Compound  Case  Functional  Remark  Result
CO adsorbed on Ru(0001)  in-plane cell area 1.02 nm²  RPBE//rev-vdW-DF2  the surface itself rearranges; at best metastable in rev-vdW-DF2; a forced packing, past saturation  average adsorption energy per adsorbate at a coverage of 19.6 nm⁻² (negative if bound) 0.41 eV
AlCl adlayer on the Al/Ni-terminated NiAl(110) surface  in-plane cell area 0.94 nm²  RPBE//rev-vdW-DF2  not checked against measurements  average adsorption energy per adsorbate at a coverage of 1.1 nm⁻² (negative if bound) -2.01 eV; average adsorption energy per adsorbate at a coverage of 6.4 nm⁻² (negative if bound) -1.94 eV; average adsorption energy per adsorbate at a coverage of 7.5 nm⁻² (negative if bound) -1.92 eV; average adsorption energy per adsorbate at a coverage of 8.5 nm⁻² (negative if bound) -1.82 eV; average adsorption energy per adsorbate at a coverage of 9.6 nm⁻² (negative if bound) -1.67 eV; average adsorption energy per adsorbate at a coverage of 10.7 nm⁻² (negative if bound) -1.41 eV